Calculated properties

formula; expt.; functional; remark; result
tin dioxide (100) with an yttrium oxyfluoride (0001) overlayer; -; r²SCAN+rVV10; -; "ideal work of separation (W_sep) 1.14 J/m²; minimum atom–atom distance between film and substrate 2.04 Å; interface dipole Δ -1.09 eV"
PtTe(0001) with an indium(101) overlayer; -; r²SCAN+rVV10; -; "ideal work of separation (W_sep) 0.671 J/m²; minimum atom–atom distance between film and substrate 3.17 Å; contact potential difference (CPD) -0.810 eV"
lanthanum indate (001) with a Ba4Ta2O9(10-10) overlayer; -; r²SCAN+rVV10; -; "ideal work of separation (W_sep) 0.769 J/m²; minimum atom–atom distance between film and substrate 2.33 Å; interface dipole Δ -1.01 eV"
titanium disilicide (010) (Fddd) with an indium(101) overlayer, coincidence cell 4; -; r²SCAN+rVV10; -; "ideal work of separation (W_sep) 1.61 J/m²; minimum atom–atom distance between film and substrate 2.70 Å; contact potential difference (CPD) -0.403 eV"
tantalum pentoxide (100) with a BaNbO3(111) overlayer; -; r²SCAN+rVV10; this method failed a lab check: work of separation; ideal work of separation (W_sep) 3.33 J/m²
Fm-3m Ni(100) on P-4m2 AlGaAs2(001) [zincblende (100)]; -; r²SCAN+rVV10; this method failed a lab check: work of separation; ideal work of separation (W_sep) 2.56 J/m²
P63/mmc MoSe2(0001) on I4/mmm Ba2SnO4(001); -; r²SCAN+rVV10; -; "ideal work of separation (W_sep) 0.416 J/m²; minimum atom–atom distance between film and substrate 3.46 Å; interface dipole Δ 0.656 eV"
copper(111) on a zirconia(100) (polar orthorhombic hafnia structure) substrate; Cu on ZrO2: work of adhesion 0.65 J/m² (liquid metal); r²SCAN+rVV10; this method failed a lab check: a work of adhesion's change between two substrates; "separation work 0.980 J/m²; min(W_sep, 2γ_metal) 0.977 J/m²; contact angle 118 degrees"
Cu3Al(100) with a lanthanum hexaboride (111) overlayer; -; r²SCAN+rVV10; -; "ideal work of separation (W_sep) 1.89 J/m²; minimum atom–atom distance between film and substrate 2.07 Å; contact potential difference (CPD) -1.11 eV"
CaAgAs(10-10) with a tin(110) overlayer; -; r²SCAN+rVV10; this method failed a lab check: work of separation; ideal work of separation (W_sep) 1.49 J/m²
Ca2ZnN2(110) with a silver(111) overlayer, coincidence cell 2; -; r²SCAN+rVV10; this method failed a lab check: work of separation; ideal work of separation (W_sep) 1.08 J/m²
ditantalum silicide (112) with a hexagonal lanthanum(0001) overlayer; -; r²SCAN+rVV10; -; "ideal work of separation (W_sep) 2.89 J/m²; minimum atom–atom distance between film and substrate 2.91 Å; contact potential difference (CPD) -0.765 eV"
CaTi2O4(001) with a scandium trialuminide (110) overlayer; -; r²SCAN+rVV10; -; "ideal work of separation (W_sep) 1.84 J/m²; minimum atom–atom distance between film and substrate 1.80 Å; contact potential difference (CPD) 0.751 eV"
titanium carbide (100) with a ThGe(100) overlayer; -; r²SCAN+rVV10; -; "ideal work of separation (W_sep) 2.40 J/m²; minimum atom–atom distance between film and substrate 2.06 Å; contact potential difference (CPD) -0.769 eV"
calcium hydride bromide (001) with a TmIn3(110) overlayer; -; r²SCAN+rVV10; this method failed a lab check: work of separation; ideal work of separation (W_sep) 0.383 J/m²
Ba2Bi2O5(100) with a gold(111) overlayer; -; r²SCAN+rVV10; this method failed a lab check: work of separation; ideal work of separation (W_sep) 0.768 J/m²
barium calcium tungstate (112) with a rhombohedral germanium telluride (11-20) overlayer; -; r²SCAN+rVV10; -; "ideal work of separation (W_sep) 0.852 J/m²; minimum atom–atom distance between film and substrate 1.85 Å; interface dipole Δ 1.40 eV"
Pm-3m ScAl3(110) on Pnma YScO3(001); -; r²SCAN+rVV10; this method failed a lab check: work of separation; ideal work of separation (W_sep) 2.13 J/m²
InGaAs2(112) [zincblende (110)] with a Ca3PN(110) overlayer; -; r²SCAN+rVV10; -; "ideal work of separation (W_sep) 0.821 J/m²; minimum atom–atom distance between film and substrate 2.15 Å; interface dipole Δ -2.16 eV"
zinc tungstate (010) with an aluminum nitride (10-10) overlayer; -; r²SCAN+rVV10; -; "ideal work of separation (W_sep) 2.12 J/m²; minimum atom–atom distance between film and substrate 1.83 Å; interface dipole Δ 0.474 eV"
Ru(0001) on Ta-ended TaN(0001) (tungsten carbide structure); -; r²SCAN+rVV10; -; "separation work 6.11 J/m²; min(W_sep, 2γ_metal) 6.11 J/m²; contact angle 27.8 degrees; interfacial distance 2.34 Å"
Fm-3m Cu(111) on Pnma PtSi(011), fit 4; -; r²SCAN+rVV10; -; "ideal work of separation (W_sep) 2.80 J/m²; minimum atom–atom distance between film and substrate 2.20 Å; contact potential difference (CPD) -0.145 eV"
tungsten disulfide (0001) with an aluminum antimonide (111)B overlayer; -; r²SCAN+rVV10; -; "ideal work of separation (W_sep) 0.446 J/m²; minimum atom–atom distance between film and substrate 2.40 Å; interface dipole Δ 0.211 eV"
Fm-3m Au(111) on R-3m Sr3V2O8(0001); -; r²SCAN+rVV10; this method failed a lab check: work of separation; ideal work of separation (W_sep) 0.564 J/m²